crystal, space group, method, intrinsic σ/τ at 600 K [×10¹⁸ per Ω m s], intrinsic σ/τ at 900 K [×10¹⁸ per Ω m s]
hexagonal mercury sulfide, "P6_3/m, No. 176", HSE06 + SOC, 0.0048, 0.074